compound; symmetry; case; method; remark; result
Ge on Te's site in free-standing monolayer 2H-MoTe2; -; -; dielectric-dependent range-separated hybrid r²SCAN; -; "ground-state charge for electron chemical potential at midgap 0.00 e; highest stable charge state 1 e; most negative stable charge state -1 e"
zincblende cadmium monosulfide; F-43m, no. 216; W incorporated on the Cd sublattice, using elemental reference phases for the atomic chemical potentials; rev-vdW-DF2 with HSE06 band edges; not checked against measurements; "formation energy for E_F in the middle of the band gap 2.26 eV; energetically most favorable charge state, Fermi level halfway between VBM and CBM 2 e"
electron-impact fragmentation of HOI gas into the anion OH⁻ and the atomic cation I⁺; -; -; ωB97M-V//ωB97X-D3(BJ); not checked against measurements; thermochemical threshold at 0 K 10.55 eV
Hf0.5Zr0.5O2:Mg (Pca2₁, 6.25% cation-site substitution, 3.12% of O sites vacant for charge balance); -; (111) thin film under 0% biaxial strain, one quasirandom Hf15Zr15Mg2O62 supercell; r²SCAN+rVV10; not checked against measurements; "cell length a 5.229 Å; lattice parameter b 5.051 Å; c-axis lattice constant 5.064 Å"
F-atom loss on electron ionization of gaseous C2HF5 (products: CHF2CF2⁺ + F + 2 e⁻); -; parent molecule: pentafluoroethane; CCSD(T)//ωB97X-D3(BJ); -; thermochemical threshold at 0 K 14.30 eV
a free-standing (0001) film of 10 cation layers cut from wurtzite (P63mc) AlN; -; 2×2 cell, with 3 × (OH⁻ added on the positive face and H⁺ added on the negative face) per 33 Å² cell; r²SCAN+rVV10; not checked against measurements; "average bond length in cation layer 1 from the positive polar surface 1.937 Å; average bond length in cation layer 2 from the positive polar surface 1.877 Å; average bond length in cation layer 3 from the positive polar surface 1.890 Å; average bond length in cation layer 4 from the positive polar surface 1.890 Å; average bond length in cation layer 5 from the positive polar surface 1.890 Å; average bond length in cation layer 6 from the positive polar surface 1.890 Å"
SiO2/Si(001) (model 3); -; "interstitial H (charge -1; 4.5 Å into the amorphous SiO2 from the interface; nearest its centre are H at 0.0 Å, Si at 1.5 Å and O at 2.3 Å) in a stack"; PBEsol on HSE06 geometries; "atoms' shifts narrowly missed their lab check; one small model of the interface"; "change in initial-state Si 2p binding energy caused by the defect at one atom 1.5 Å from its centre -1.77 eV; defect-induced initial-state O 1s binding-energy shift averaged over 2 atoms 2.3 Å from the defect center -2.22 eV; defect-induced initial-state O 1s binding-energy shift for one atom 2.8 Å from the defect center (lower-valued of 2 site types at that distance) -1.57 eV; defect-induced ΔE_B(O 1s) (initial state, one atom 2.8 Å from the defect center, higher of 2 distinct values there) -1.40 eV; change in initial-state Si 2p binding energy caused by the defect at one atom 2.9 Å from its centre -1.23 eV; change in initial-state O 1s binding energy caused by the defect at one atom 3.0 Å from its centre -0.73 eV"
SiMe2(OMe)2 adsorbed on bare Cu(111); -; molecular adsorption, coverage 1.14 nm⁻²; rev-vdW-DF2; the same calculation in r2SCAN+rVV10 missed its lab check; adsorption energy E_ads (negative = exothermic) -0.57 eV